With hybrid DFT (HSE06), we obtain for CuZnAuSiTe₄ [I-4, tetragonal] a computed direct band gap of 1.12 eV, a crystal density of 6.37 g/cm³ and an E_hull (compound itself excluded from the hull) of 24 meV/atom.
With HSE06+D3, we obtain for Ba3MgCd5As6 [I-4m2] a computed direct band gap of 0.39 eV, a computed E_gap with SO coupling of 0.35 eV, a crystal density of 6.48 g/cm³ and an E_hull (compound itself excluded from the hull) of 41 meV/atom.
With hybrid DFT (HSE06), we obtain for Na₄Tl₄Al₆Si₆O₂₄BrF [P2, monoclinic] a computed direct band gap of 4.66 eV.
With hybrid DFT (HSE06), we obtain for Be₂GeO₄ [Pc, monoclinic] a computed direct band gap of 6.08 eV.
Calculations on FeGaAl₂O₆ [R3, rhombohedral] with r2SCAN+U yield a computed direct band gap of 2.85 eV and a computed E_gap with SO coupling of 2.83 eV.
With DFT (r2SCAN), we obtain for PbMnTaO₅ [Pbam, orthorhombic] a computed direct band gap of 2.41 eV and a computed E_gap with SO coupling of 2.29 eV.
With hybrid DFT (HSE06), we obtain for Sn₄GeSbI [F222, orthorhombic] a computed direct band gap of 0.79 eV.
Calculations on chalcopyrite BeCN₂ [I-42d, tetragonal] with hybrid DFT (HSE06) yield a computed direct band gap of 5.18 eV and a crystal density of 3.38 g/cm³.
With hybrid DFT (HSE06), we obtain for WO2(SeO3) [P21/m] a computed direct band gap of 4.07 eV.
Calculations on Li₃CuH₄ [I-42m, tetragonal] with hybrid DFT (HSE06) yield a computed direct band gap of 4.01 eV, a crystal density of 2.03 g/cm³ and an E_hull (compound itself excluded from the hull) of 21 meV/atom.
With hybrid DFT (HSE06), we obtain for ordered BeSe₀.₈S₀.₂ [P3m1, trigonal] a computed direct band gap of 4.23 eV.
With r2SCAN+D4, we obtain for stibioclaudetite (SbAsO3) [P21/c] a computed direct band gap of 3.95 eV.
With hybrid DFT (HSE06), we obtain for Bi₂SnTe₄ [R-3m, rhombohedral] a computed direct band gap of 0.80 eV.
Calculations on Cu2CdGeO4 [Pmn21] with hybrid DFT (HSE06) yield a computed direct band gap of 0.69 eV, a crystal density of 6.04 g/cm³ and an E_hull (compound itself excluded from the hull) of 122 meV/atom.
With hybrid DFT (HSE06), we obtain for NaAlBiSb₃ [Pnma, orthorhombic] a computed direct band gap of 0.65 eV.
With hybrid DFT (HSE06), we obtain for LuYGaSbO₇ [P4₁22, tetragonal] a computed direct band gap of 4.21 eV.
With hybrid DFT (HSE06), we obtain for LaB₃O₆ [C2/c, monoclinic] a computed direct band gap of 7.40 eV.
Calculations on PbTa₂O₆ [Pnma, orthorhombic] with hybrid DFT (HSE06) yield a computed direct band gap of 3.97 eV.
Calculations on BeSeO4 [I-4] with hybrid DFT (HSE06) yield a computed direct band gap of 6.99 eV and a computed E_gap with SO coupling of 6.56 eV.
Calculations on MnGeO4 [Pmmm] with hybrid DFT (HSE06) yield a computed direct band gap of 2.30 eV and a computed E_gap with SO coupling of 2.30 eV.
Calculations on Be2AlNbO6 [R-3] with hybrid DFT (HSE06) yield a computed direct band gap of 4.92 eV.
With hybrid DFT (HSE06), we obtain for osarsite (OsAsS) a computed direct band gap of 2.28 eV and a computed E_gap with SO coupling of 1.78 eV. In the lab, OsAsS (P21/c) shows a band gap of 1.3 eV.
Calculations on Ga₄GeTe₂Se₂ [C2, monoclinic] with r2SCANh yield a computed direct band gap of 1.87 eV and a crystal density of 5.25 g/cm³.
With hybrid DFT (HSE06), we obtain for K₃LiCuSiAs₃ [P-6, hexagonal] a computed direct band gap of 0.71 eV and a computed E_gap with SO coupling of 0.64 eV.